When H2 adsorbed on AlN(0001), with NH2 on three in four of the top Al atoms and NH3 on the rest, carrying the product of N-H* + Ru(EtCp)(dmpd) → N-Ru(EtCp)* + Hdmpd (1.00 nm² cell) is calculated with r²SCAN+rVV10 (remark: the polar slab has an unscreened field; the precursor's own reaction is doubtful), the adsorption-induced dipole moment per cell, positive if its positive end points away from the surface is 0.06 e Å, the ZPE correction to the adsorption energy is 0.04 eV and the harmonic-limit adsorption entropy at 250 °C, 1 bar is -58 J/(mol K).
We ran r²SCAN+rVV10 on H2 adsorbed on amorphous SiO2 at 4.1 OH·nm⁻² bearing the O-Co(C5H5)* species left when Cp2Co reacts with O-H* and gives off C5H6 (1.45 nm² cell) (remark: one patch of a glass that a learned potential made; the precursor's own reaction is doubtful; the slab has a lower form) and found that its adsorption-induced dipole moment per cell, positive if its positive end points away from the surface is 0.00 e Å, its ZPE correction to the adsorption energy is 0.17 eV and its harmonic-limit adsorption entropy at 250 °C, 1 bar is -129 J/(mol K).
When tetrakis(dimethylamido)hafnium adsorbed on Si0.5Ge0.5(100) surface with each dimer's Si bearing OH and its Ge bearing H, on alternate sides of the dimer row (1.22 nm² cell) is calculated with r²SCAN+rVV10 (remark: one random arrangement of the alloy), the adsorption-induced dipole moment per cell, positive if its positive end points away from the surface is 0.43 e Å, the ZPE correction to the adsorption energy is 0.18 eV and the harmonic-limit adsorption entropy at 250 °C, 1 bar is -298 J/(mol K).
When H2 adsorbed on Cu2O(100) with 5.6 bridging OH per nm² (a model of copper's native oxide), carrying the product of O-H* + CoCp2 → O-Co(C5H5)* + CpH (1.43 nm² cell) is calculated with r²SCAN+rVV10 (remark: a bond of the adsorbed molecule is much longer than in the gas; the precursor's own reaction is doubtful), the adsorption-induced dipole moment per cell, positive if its positive end points away from the surface is 0.27 e Å, the ZPE correction to the adsorption energy is 0.15 eV and the harmonic-limit adsorption entropy at 250 °C, 1 bar is -131 J/(mol K).
We ran r²SCAN+rVV10 on H2 adsorbed on a full inhibitor layer of diethyl sulfide (bound by Et2S → C2H5S* + C2H5*; 2.7 per nm²) on clean (110) surface of tungsten (1.48 nm² cell) (remark: the reference surface relaxed to a lower form) and found that its adsorption-induced dipole moment per cell, positive if its positive end points away from the surface is 0.01 e Å, its ΔΦ is 0.00 eV, its ZPE correction to the adsorption energy is 0.02 eV and its harmonic-limit adsorption entropy at 250 °C, 1 bar is -35 J/(mol K).
When H2 adsorbed on a full inhibitor layer of (dimethylamino)dimethyl(octyl)silane (bound by SiMe2(nOct)(NMe2) → SiC12H28N* + ½ H2; 1.1 per nm²) on bare TiN(100) (1.78 nm² cell) is calculated with r²SCAN+rVV10 (remark: the reference surface relaxed to a lower form), the adsorption-induced dipole moment per cell, positive if its positive end points away from the surface is 0.04 e Å, the ΔΦ is -0.04 eV, the ZPE correction to the adsorption energy is 0.14 eV and the harmonic-limit adsorption entropy at 250 °C, 1 bar is -110 J/(mol K).
We ran r²SCAN+rVV10 on MoCl5 adsorbed on amorphous Al2O3 with a surface F density of 7.2 nm⁻² (1.11 nm² cell) (remark: includes a rearrangement of the surface; one patch of a glass that a learned potential made; the adsorbed molecule has a nearly broken bond; the slab has a lower form) and found that its adsorption-induced dipole moment per cell, positive if its positive end points away from the surface is 0.05 e Å, its ZPE correction to the adsorption energy is 0.03 eV and its harmonic-limit adsorption entropy at 250 °C, 1 bar is -188 J/(mol K).
When dicarbonyl(cyclopentadienyl)cobalt adsorbed on clean (111) surface of copper (0.88 nm² cell) is calculated with r²SCAN+rVV10 (remark: a structure isn't fully relaxed), the adsorption-induced dipole moment per cell, positive if its positive end points away from the surface is 0.46 e Å, the ΔΦ is -0.94 eV, the ZPE correction to the adsorption energy is -0.04 eV and the harmonic-limit adsorption entropy at 250 °C, 1 bar is -185 J/(mol K).